Crystal; Space group; Case; Functional; Result; expt.
CuGaI4; I-4; cadmium atom occupying a copper lattice site (Cd_Cu), 1 out of 5; DFT (PBEsol); "a-axis length 6.077 Å; cell length c 11.62 Å; average of the 4 shortest interatomic distances from the doping site 2.792 Å"; -
GaAs; R-3m; -; r2SCAN meta-GGA; "a-axis length 4.009 Å; cell length c 19.90 Å; density ρ 5.202 g/cm³; mean NN distance 2.454 Å; shortest nearest-neighbor distance 2.446 Å"; GaAs (zincblende, F-43m): density 5.316 g/cm³ (300 K)